V$_2$Co (I4/mcm, No. 140) by PET-OMat-S (machine-learned potential) -> elastic stiffness coefficient c$_{44}$ 71.27 GPa, Poisson's ratio (Hill) 0.353, polycrystalline P-wave velocity 6.436 km s⁻¹, transverse acoustic velocity v$_T$ in polycrystalline form 3.066 km s⁻¹, Debye temperature (elastic) 440.4 K
HfPt2Cu (P4/mmm) by MACE-MPA-0 (machine-learned potential) -> elastic stiffness coefficient c$_{44}$ 81.78 GPa, Poisson's ratio (Hill) 0.330, polycrystalline P-wave velocity 4.316 km s⁻¹, transverse acoustic velocity v$_T$ in polycrystalline form 2.176 km s⁻¹, Debye temperature (elastic) 291.1 K
SrCu$_2$Si$_2$ (Fmmm, No. 69) by PET-OMAD-S (machine-learned potential) -> elastic stiffness coefficient c$_{44}$ 67.54 GPa, Poisson's ratio (Hill) 0.220, polycrystalline P-wave velocity 5.553 km s⁻¹, transverse acoustic velocity v$_T$ in polycrystalline form 3.327 km s⁻¹, Debye temperature (elastic) 427.7 K
ordered TaMo$_{0.5}$W$_{0.5}$C (P3m1, No. 156) by MACE-MPA-0 (machine-learned potential) -> elastic stiffness coefficient c$_{44}$ 75.06 GPa, Poisson's ratio (Hill) 0.327, polycrystalline P-wave velocity 5.417 km s⁻¹, transverse acoustic velocity v$_T$ in polycrystalline form 2.749 km s⁻¹, Debye temperature (elastic) 387.9 K